[RPBE] O diffusion along the Σ7(321)[-111] STGB in fcc Rh (remark: the same calculation in r2SCAN missed its lab check): substitutional oxygen energy relative to the most stable oxygen state there = 0.10 eV, relative energy of interstitial O, referenced to the most stable O state there = 0.00 eV
[ωB97M-V//ωB97X-D3(BJ)] the gas-phase dissociation HfCp(NMe2) → HfCp + NMe2 (remark: not checked against measurements; spin-contaminated): BDE at 0 K = 3.85 eV
[TASK on r²SCAN geometries] P42/mnm phase of SnO2 containing 1.7×10²¹ bromine atoms per cm³ in place of 3.12% of its oxygen atoms, periodic array of neutral dopants, at the undoped r2SCAN lattice, site symmetry m, no spin-orbit coupling (remark: not checked against measurements; another form is close in energy, and other methods may prefer it): Ω_cell × rms electron–dopant matrix element M_kk′ for k and k′ 0.82 Å⁻¹ apart at 1.90 eV from the band edge = 41 eV Å³
[harmonic transition-state theory on RPBE//rev-vdW-DF2] scission of SiH3N(CH3)2* into SiH2N(CH3)2* and H* on the (011) face of PtSi terminated by Si (axes b < a < c) (remark: DFT didn't follow the whole path): log10(k_1/s⁻¹), forward step, T = 200 °C = 7.3, log10(k_1/s⁻¹), forward step, T = 300 °C = 8.1, log10(k_1/s⁻¹), forward step, T = 400 °C = 8.7, log10 of the reverse rate coefficient in s⁻¹ per surface site at 300 °C, for unit coverages of the reacting species = -0.5, log10 of the reactive sticking coefficient at 300 °C = -8.0
[DFT (r2SCAN)] single F atom inserted into amorphous Ti35Si22N43, in one cell, at the most stable site, with nearby atoms Ti 1.99, Ti 2.10, N 2.69 Å away (remark: a learned potential made the glass): F vibrational frequency (frozen host, lowest of three modes) = 123 cm-1, middle of the three F normal-mode frequencies in a rigid host = 275 cm-1, highest of the three F vibrational frequencies with host atoms fixed = 352 cm-1
[RPBE + transition-state theory with r²SCAN vibrations] cubic NiAl (nickel monoaluminide) in #221, 0.2 at.% Ni-rich (remark: the same calculation in r2SCAN missed its lab check on diffusion in compounds; a lower path may exist): diffusion activation energy Q at 300 °C for net transport of entire formula units (not tracer diffusion) = 2.63 eV, log10[D_f.u. (cm² s⁻¹)] for net mass transport of complete formula units, not tracer diffusion, at 100 °C = -38.3, log10[D_f.u. (cm² s⁻¹)] for net mass transport of complete formula units, not tracer diffusion, at 300 °C = -26.3, log10[D_f.u. (cm² s⁻¹)] for net mass transport of complete formula units, not tracer diffusion, at 400 °C = -22.8
[r²SCAN on HSE06 geometries] theta-aluminum oxide, O vacancy (V(O)), charge -1, spin 1/2, on the O site with 3 Al at a mean 1.79 Å, about Cs symmetry, nucleus: O with 3 Al at 1.75 to 1.90 Å, 1.9 Å from the atom with the most spin, mean of 2 alike: ¹⁷O NQCC = 2.56 MHz, site spin magnetisation (Voronoi-cell integration) = 0.029 electrons
[scalar-relativistic ωB97M-V] isolated neutral B–C diatomic system, lowest electronic state found, head-on collision, vs. center-of-mass energy (remark: not checked against measurements): minimum interatomic separation R_min in a collision at 1 eV = 1.055 Å, minimum interatomic separation R_min in a collision at 3 eV = 1.009 Å, minimum interatomic separation R_min in a collision at 10 eV = 0.896 Å, minimum interatomic separation R_min in a collision at 30 eV = 0.733 Å, minimum interatomic separation R_min in a collision at 100 eV = 0.4922 Å, minimum interatomic separation R_min in a collision at 300 eV = 0.3152 Å
[HISS] nitrogen substituting for oxygen in amorphous InGaZnO4 with a low density of 4.75 g/cm³, O site originally coordinated by Ga (1.84 Å) and two In (2.04 and 2.11 Å) (remark: a learned potential made the glass; not checked against measurements, and a related check on crystals missed; one site in one model): charge-state transition level (+1/−1) under the CBM = 1.57 eV, charge-state transition level (+1/−1) referenced to the VBM = 1.80 eV
[rev-vdW-DF2 on r²SCAN+rVV10 geometries] hydrogenated amorphous silicon carbide (SiC:H) with 42% H (modelled as Si40C44H60), reaction Si-Si + H2O → Si-OH + H-Si of one molecule with one Si-Si bond, at one 2.31 Å bond picked as typical, with the attacked Si bonded to 1 H, 2 C and 1 Si, and the leaving Si to 2 C and 2 Si at angles of 103°, 113° and 114° to the bond (remark: not checked against measurements; the glass is a bond-switching model): E(pre-reaction complex) − E(empty glass) − E(free molecule) = -0.17 eV
[hybrid DFT (HSE06)] H_i near the SiO2/Si0.5Ge0.5(001) interface, Si0.5Ge0.5 strained to Si, z = 0.4 Å into a-SiO2 (z = 0 at interface 1), nearest bonded atoms 1 Si at q = +1 and 1 Si at q = -1 (remark: one site in one model; includes a wider rearrangement of the stack; this method missed its lab check; includes rebonding): total mass-weighted displacement, +1/-1 = 9.0 amu^½ Å
[r²SCAN+rVV10//rev-vdW-DF2] reaction TiBr* → Ti* + Br* on Si-terminated TiSi(210) (axes b < c < a) (remark: this method puts whole depositions too far uphill): reaction energy at infinite separation of the adsorbed species = 1.15 eV